Li5Tl2 [R-3m] by r2SCAN => lattice constant a (hexagonal axes) 4.696 Å, lattice constant c (hexagonal axes) 20.384 Å
polar orthorhombic (Pca21) Hf0.75Zr0.25O2 with Ga on 6.25% of the cation sites and compensating vacancies on 1.56% of the O sites, stress-free, one quasi-random Hf23Zr7Ga2O63 cell by r2SCAN+rVV10 (remark: not checked against measurements) => lattice constant a 5.236 Å, lattice constant b 5.015 Å, lattice constant c 5.050 Å
Cl adatom overlayer on Co/Si-terminated CoSi(100), lateral cell area: 1.17 nm² by RPBE//rev-vdW-DF2 (remark: not checked against measurements; the surface itself rearranges) => mean formation energy per adsorbate (8.5 per nm², against Cl2(g)) -1.24 eV, mean formation energy per adsorbate (10.2 per nm², against Cl2(g)) -1.01 eV, mean formation energy per adsorbate (11.1 per nm², against Cl2(g)) -0.87 eV, mean formation energy per adsorbate (13.7 per nm², against Cl2(g)) -0.52 eV
the reaction CH2CCH* → CH2C* + CH* on Co(0001) by harmonic transition-state theory on rev-vdW-DF2 (remark: this method missed its lab check on barriers) => log10 of the forward rate constant in s⁻¹ (200 °C) 2.3, log10 of the forward rate constant in s⁻¹ (300 °C) 4.2, log10 of the forward rate constant in s⁻¹ (400 °C) 5.5, log10 of the backward rate constant in s⁻¹ (300 °C, per site at unit coverages) 6.5
amorphous SiO<sub>2</sub> with 4.1 OH per 100 Å² of surface, tetrakis(dimethylamido)hafnium adsorbed on a full inhibitor layer of butanoic acid (bound by nPrCOOH + OH* → C4H7O2* + H2O; 3.4 per nm²), less one molecule per cell,, cell footprint 1.45 nm², gas pressure set to 10 Pa by transition-state theory on optB88-vdW//r2SCAN+rVV10 (remark: not checked against measurements; one patch of a glass that a learned potential made; the slab has a lower form; with estimated vibrations) => log10 of the equilibrium fractional coverage by the intact molecule, ignoring reactions (250 °C) -7.0
cubic Y<sub>2</sub>O<sub>3</sub> [Ia-3], N atom occupying an O lattice site, charge +3, spin 1, about C1 symmetry, nucleus: N with 1 O at 1.26 Å and 3 Y at 2.45 to 2.72 Å, part of the defect and with the most spin by PBEsol on HSE06 geometries (remark: this charge is never the stable one) => isotropic ¹⁴N hyperfine coupling a 13.0 MHz, axial ¹⁴N hyperfine coupling b (A∥ = a + 2b) -16.0 MHz, quadrupole coupling eQVzz/h of ¹⁴N 2.23 MHz, net spin on the atom (in its Voronoi cell) 1.192 electrons
F on O's site in amorphous In-Ga-Zn oxide (In:Ga:Zn = 10:1:1), at an O site originally bonded to In at 2.09 Å, In at 2.15 Å, In at 2.26 Å, In at 2.42 Å, Fermi level at the conduction band minimum, against ½F2 and ½O2 by DD-PBE0 (remark: a learned potential made the glass; not checked against measurements; one site in one model) => formation energy (charge +1) -1.11 eV, formation energy (charge -1) 0.91 eV
amorphous HfO2 with 6.7 OH per nm², reaction O-H* + Hf(OtBu)4 → O-Hf(OtBu)3* + tBuOH (Hf(OtBu)4 = tetrakis(tert-butoxo)hafnium) at a full inhibitor layer of acetic acid (bound by AcOH + OH* → C2H3O2* + H2O; 6.7 per nm²), less one molecule per cell,, 1.19 nm² cell by HSE06-D3(BJ)//r2SCAN+rVV10 (remark: not checked against measurements; a surface atom is drawn up, over an unknown barrier; one patch of a glass that a learned potential made) => reaction energy (from the separated reactants to the adsorbed products) -0.23 eV, reaction energy (from the separated reactants to the separated products) -0.01 eV